{"compound": "amorphous oxide with a metal composition of In:Ga:Zn = 5:1:6", "system": "H atom (neighbours Zn at 1.58 Å (which has 3 O); nearest O at 2.62 and 2.66 Å) at interstitial H (charge -1; as H on metal; nearest metals Zn at 1.6 Å, In at 2.6 Å, Zn at 2.7 Å, Ga at 3.1 Å and Zn at 3.1 Å)", "method": "HSE06 on r2SCAN geometries", "remark": "such values missed their lab check, which had only other elements; a learned potential made the glass; usually not the lowest form at this charge; includes a lasting rearrangement of the glass", "quadrupole coupling C_Q of ²H [MHz]": 0.062, "field-gradient asymmetry η": 0.14}
{"compound": "decomposition of SiHCl3* to SiCl3* + H* over silicon-terminated tetragonal WSi2(112) with preadsorbed oxygen (12.9 atoms/nm²)", "system": "1.24 nm² cell", "method": "harmonic transition-state theory on RPBE//rev-vdW-DF2", "remark": "the surface itself rearranges; may include a further rebuilding of the surface", "log10 of the backward rate constant in s⁻¹ (300 °C, per site at unit coverages)": -0.1, "log10 of the reaction probability per collision from the gas (300 °C, if the layer doesn't block it)": -19.3}
{"compound": "a-InGaZnO4 (6.9 OH/nm²)", "system": "surface Ga atom (bonded to 4 O, and to O of the adsorbate; 2.3 Å below the adsorbate-free surface's top heavy atom) beside the adsorbed product of the step O-SnMe(NMe2)2* + H2O → O-SnMe(NMe2)(OH)* + HNMe2 (earlier: SnMe(NMe2)3 binds at O-H and loses NMe2 as HNMe2), coverage 0.86 per nm²", "method": "r2SCAN on r2SCAN+rVV10 geometries", "remark": "one small patch, and a learned potential made the glass; the surface is metastable, as it has a lower form; the product may have lower forms", "Bader charge of Ga (ground state) [e]": 1.92, "Bader charge of Ga (with the core hole, counting its charge) [e]": 2.29}
{"compound": "amorphous InGaO_x (In/Ga = 2/1)", "system": "O atom (bonded to 2 In and 1 Ga; 3.87 Å from the defect) (the higher in coupling of 2 such) at interstitial H (charge +1; as a hydroxyl; nearest metals In at 2.5 Å, In at 2.6 Å, In at 2.7 Å, In at 2.7 Å and Ga at 3.2 Å)", "method": "LAK on r2SCAN geometries", "remark": "such values missed their lab check; a learned potential made the glass; the sign means little, as η is near 1", "quadrupole coupling C_Q of ¹⁷O [MHz]": 4.20}
{"compound": "amorphous SiO2 with 4.1 OH per nm²", "system": "reaction O-H* + O-VOCl2* → (O)2VOCl* + HCl (later ligand exchange; following O-H* + VOCl3 → O-VOCl2* + HCl; the grafted V is bonded to one O of the surface), 1.45 nm² cell", "method": "transition-state theory on r2SCAN+rVV10", "remark": "this method missed its lab check on barriers; one patch of a glass that a learned potential made", "log10 of the rate constant of crossing the barrier in s⁻¹ (from the start of the path, 100 °C)": 4.4, "log10 of the rate constant of crossing the barrier in s⁻¹ (from the start of the path, 200 °C)": 5.9, "log10 of the rate constant of crossing the barrier in s⁻¹ (from the start of the path, 300 °C)": 6.9, "log10 of the rate constant of crossing the barrier in s⁻¹ (from the start of the path, 400 °C)": 7.5}
{"compound": "polar orthorhombic (Pca21) Hf0.5Zr0.5O2 with Al on 6.25% of the cation sites and F on 3.12% of the anion sites", "system": "stress-free, one quasi-random Hf15Zr15Al2O62F2 cell, uniform polarization reversal with oxygen crossing the cation planes, through Pbcm", "method": "PBEsol", "remark": "the same calculation in r2SCAN+rVV10 missed its lab check; real films switch at far lower fields", "intrinsic coercive field from the path's steepest slope (forward) [MV/cm]": 14.2, "intrinsic coercive field from the path's steepest slope (backward) [MV/cm]": 14.2}
{"compound": "anatase TiO2 co-doped with 3 Sb and 1 Li on Ti sites per 16 formula units", "system": "lowest arrangement found, stress-free, space group C2", "method": "r2SCAN+rVV10", "remark": "not checked against measurements", "mean bond length of Ti [Å]": 1.943, "shortest bond of Ti [Å]": 1.811, "effective coordination number of Ti": 5.8, "largest displacement of Ti from its ideal site [Å]": 0.16, "mean bond length of Sb [Å]": 1.967, "shortest bond of Sb [Å]": 1.919}
{"compound": "ScN", "space_group": "Fm-3m", "system": "in tension along [100], other stresses relaxed", "method": "r2SCAN", "remark": "past the first instability in r2SCAN", "strain energy (at 20% tensile strain) [meV/atom]": 244.1, "strain energy (at 22.5% tensile strain) [meV/atom]": 284.3, "strain energy (at 25% tensile strain) [meV/atom]": 323.7}
{"compound": "HfO2", "space_group": "Pca21", "system": "N on O's site next to Si on Hf's site, charge 0, spin 1/2, on the O site with 3 Hf at a mean 2.10 Å, about C1 symmetry, nucleus: N with 1 Si at 1.83 Å and 2 Hf at 2.24 to 2.29 Å, part of the defect and with the most spin", "method": "r2SCAN on HSE06 geometries", "remark": "this charge is never the stable one; the electron may be partly the host's own", "quadrupole coupling eQVzz/h of ¹⁴N [MHz]": 4.77, "net spin on the atom (in its Voronoi cell) [electrons]": 0.833}
{"compound": "O vacancy with 2 N in place of 2 O beside it near the interface of amorphous Al2O3 on monolayer MoS2", "system": "1.5 Å into the amorphous Al2O3 from interface 1", "method": "HSE06+D3(BJ)", "remark": "one site in one model; includes a wider rearrangement of the stack; this method missed its lab check", "transition level above valence band of monolayer MoS2 (+1/0) [eV]": 1.39}
{"compound": "reaction Co(iPr-dad)2* → Co(CH3CH(CH3)NCHCNCH(CH3)CH3)(iPr-dad)* + H* on Si-terminated CoSi2(111) precovered with 4.0 CH3 per nm²", "system": "1.49 nm² cell, iPr-dad: 1,4-diisopropyl-1,4-diazabutadiene", "method": "rev-vdW-DF2", "remark": "this method missed its lab check on clean surfaces' barriers; the layer rearranges into a higher form than its reference, and a lower one may exist", "activation barrier from the adsorbed reactant [eV]": 0.68, "energy of the transition state less that on the clean surface, both relative to the gas [eV]": 0.37}
{"compound": "bimolecular gas-phase exchange NbBr5 + SiH2I2 → NbBr4I + SiH2BrI", "method": "transition-state theory with Eckart tunneling on ωB97M-V//ωB97X-D3(BJ)", "remark": "not checked against measurements", "log10 of the rate constant in cm³ molecule⁻¹ s⁻¹ (100 °C, high-pressure limit)": -25.4, "log10 of the rate constant in cm³ molecule⁻¹ s⁻¹ (200 °C, high-pressure limit)": -23.4, "log10 of the rate constant in cm³ molecule⁻¹ s⁻¹ (300 °C, high-pressure limit)": -22.1, "log10 of the rate constant in cm³ molecule⁻¹ s⁻¹ (400 °C, high-pressure limit)": -21.1}